Computed values

We ran HSE06-D3(BJ)//r2SCAN+rVV10 on the reaction Hf(NMe2)* + F* + HNMe2(g) → Hf(NMe2)2* + HF(g) at a top Hf atom (originally bonded to 6 F; already out on the surface, 6.3 Å from its lattice site) on fluorinated monoclinic HfO2(-111) surface at a F coverage of 18.3 nm⁻² (in a rebuilt form of the surface, 1.31 nm² cell) (remark: not checked against measurements; includes a rearrangement of the surface; the surface has many rebuilt forms, and lower ones may exist; the surface is metastable, as it has a lower form) and found that its reaction energy of ligand uptake is 0.94 eV.